DFT results

CCHCC on Mo(110) was studied in optB88-vdW//rev-vdW-DF2 (remark: the same calculation in rev-vdW-DF2 missed its lab check), where its ΔE_form (ref. CH4(g) and H2(g)) equals 3.78 eV.

OSiO adsorbate on Si-terminated RhSi(011) with the MnP structure (lattice axes b < a < c) was studied in rev-vdW-DF2 (remark: this method missed its lab check), where its formation energy (gas-phase references: H2O, SiH4, H2) equals -2.74 eV.